Calculated properties

Task: estimate the RPBE result for P substituting for Al at the Σ3 (112)[1-10] symmetric tilt grain boundary in L1_2 Al3Sc (1.64 nm² per solute atom) (remark: not checked against measurements).
Answer: segregation energy from a substitutional site in bulk Al3Sc (negative if bound) (most stable site) -1.04 eV